Simulation summary

crystal, symmetry, system, theory, result
gupeiite (triiron silicide), -, "Au incorporated on the Si sublattice (AuSi), sublattice concentration 1/8", GGA-PBEsol, density of states within about 0.4 eV of the Fermi level 0.975 states/eV per atom; spin polarisation near the Fermi level 6.16 %; net spin moment of the cell 40.47 μB; largest spin moment on one atom 2.537 μB
Sc2CoAl8, P4/mmm, "neutral Al interstitial, 33-atom cell", MS1, density of states within about 0.4 eV of the Fermi level 0.354 states/eV per atom
NbW2MoS8, "Pmm2, No. 25", "neutral W monovacancy (VW) (site 1 of 2), 24-atom host supercell", MS-B86bl, density of states within about 0.4 eV of the Fermi level 0.538 states/eV per atom
TaCo2P2, "P-3m1, No. 164", "As incorporated on the P sublattice (AsP), sublattice concentration 1/12", r²SCAN+SOC, density of states within about 0.4 eV of the Fermi level 0.545 states/eV per atom
Ir4Ni, "C2/m, No. 12", "Cu incorporated on the Ir sublattice (CuIr), sublattice concentration 1/24", rVV10, density of states within about 0.4 eV of the Fermi level 1.147 states/eV per atom
Y4Ir4Ga, "C2/m, No. 12", "neutral Ir monovacancy (VIr) (10-fold site), 27-atom host supercell", r²SCAN, density of states within about 0.4 eV of the Fermi level 0.560 states/eV per atom
In3Al2As5, "C2/m, No. 12", "neutral As monovacancy (VAs) (site 1 of 3), 30-atom host supercell", r²SCAN+rVV10, density of states within about 0.4 eV of the Fermi level 0.309 states/eV per atom
Ca3IrSn3, "P-1, No. 2", "neutral Ca monovacancy (VCa) (8-fold site), 28-atom host supercell", LDA, density of states within about 0.4 eV of the Fermi level 0.504 states/eV per atom